HSE predicts that LiInTeS (I212121) has a calculated smallest direct band-gap energy Eg,dir of 2.48 eV.